DFT results

With r2SCAN, we obtain for Ti4N3SO (No. 8) a shortest bond length from N to its first coordination sphere of 2.004 angstrom and a distance from nitrogen to the furthest atom in its first coordination sphere of 2.200 angstrom. With r²SCAN+D3(BJ), we obtain for C10H8BrN3O2 (P21/m) a shortest bond length from N to its first coordination sphere of 1.235 angstrom and a distance from nitrogen to the furthest atom in its first coordination sphere of 1.433 angstrom. With PBEsol, we obtain for AgAuN2O6 (No. 3) a shortest bond length from N to its first coordination sphere of 1.249 angstrom and a distance from nitrogen to the furthest atom in its first coordination sphere of 1.328 angstrom. With r2SCAN, we obtain for HfZrN2 (No. 12) a shortest bond length from N to its first coordination sphere of 2.217 angstrom and a distance from nitrogen to the furthest atom in its first coordination sphere of 2.333 angstrom.